Computed values

| Compound | Functional | R_Ni–Cl (reacting bond in reactant 1) [angstrom] | Ni–Cl Mayer bond order in the first reactant (reacting bond) | net charge on the Ni atom in reactant 1 by Hirshfeld partitioning [e] | Internuclear distance of the reacting H–I bond in the second reactant [angstrom] | MBO(H–I) for the reacting bond in the second reactant |
|---|---|---|---|---|---|---|
| gas-phase proton-transfer reaction NiCl2 + HI → NiClI + HCl | ωB97X-D3(BJ) | 2.07 | 1.15 | 0.41 | 1.61 | 0.99 |